Simulation summary

- MgCr2O4 (Fd-3m): r2SCANh (remark: in its own antiferromagnetic order) magnetization M 0.00 μ_B/atom
- hexagonal lead hexaferrite (P6$_3$/mmc, #194): r2SCAN+D3 (remark: D3 may have made this false) magnetization M 0.62 μ_B/atom [expt.: saturation moment per atom = 0.625 μB (magnetoplumbite, crystal-oriented sample, extrapolated to 0 K and infinite field)]